Calculated properties

According to DFT (PBEsol), SnSi5 (I-4m2, no. 119) has a lattice constant a of 3.962 Å, a lattice constant c of 16.93 Å, a density of 3.240 g/cm³, a mean distance to the nearest neighbour of 2.404 Å and a mean distance from Sn to its 4 nearest neighbours of 2.545 Å.

According to PET-MAD-S 1.6 (machine-learned potential), the MoB (110) surface (I4_1/amd, no. 141) (6.5 Å thin film) has a surface energy of 2.69 J/m².

At the DFT (PBEsol) level, SrPbRu2O6 (I-42m, no. 121) shows a volume of 12.0 Å³ per atom.

According to r2SCAN+rVV10, the LaMnAs (100) surface (P4/nmm, no. 129) (4.0 Å thin film) (remark: doubtful) has a density of states within about 0.2 eV of the Fermi level of 0.245 states/eV per atom and a spin polarisation near the Fermi level of 53.86 %.

At the DFT (PBE) level, the HfSiO4 (010) surface (Cmmm, no. 65) (6.5 Å thin film) shows an ionization potential of 7.52 eV.

At the DFT (PBE) level, the ordered InP0.5Sb0.5 (11-20) surface (P3m1, no. 156) (8.9 Å thin film) shows an ionization potential of 4.95 eV.

At the PBE0@PBE level, the (001) surface of HfZrO4 (P21/c) (10.8 Å film) shows a theoretical band gap of 6.08 eV.

According to DFT (PBE), AgCuAl2 (P4mm) (remark: doubtful) has a mean Fermi velocity of 7.885 10⁵ m/s.